First-principles data

Cd2AsCl (space group R3m, rhombohedral), -2.4% biaxial strain parallel to (0001)
functional: GGA-PBE
theoretical band gap: 0.00 eV

PZO (PbZrO3) (space group Amm2, orthorhombic), 3 GPa
functional: LDA
theoretical band gap: 2.55 eV